Calculated properties

Be<sub>2</sub>Cd<sub>2</sub>SeTe<sub>3</sub> [P3m1] by PBEsol => volume 26 Å³ per atom
TaZrB<sub>4</sub> [Immm] by r²SCAN => volume 10 Å³ per atom
Al2S3 [C2/m] by rVV10 => volume 23 Å³ per atom
RhAgIr<sub>2</sub>Ba<sub>2</sub>B<sub>4</sub> [C222] by SCAN+rVV10 => volume 17 Å³ per atom